r²SCAN+U predicts that Na2LiTiCl6 [P1, no. 1] has a magnetic moment per atom of 0.10 Bohr magnetons per atom.